First-principles data

crystal  case  functional  remark  lg(kf/s⁻¹) at 200 °C, site-normalised, unit coverages  lg(kf/s⁻¹) at 300 °C, site-normalised, unit coverages  lg(kf/s⁻¹) at 400 °C, site-normalised, unit coverages  300 °C reverse rate constant per site at unit coverages, log10(k/s⁻¹)
the reaction CH3OH* + F* → CH3O* + HF* on Mo(321) precovered with 10.8 F per nm²  1.11 nm² cell  harmonic transition-state theory on optB88-vdW//rev-vdW-DF2  the same calculation in rev-vdW-DF2 missed its lab check on clean surfaces' barriers  10.6  11.0  11.4  8.5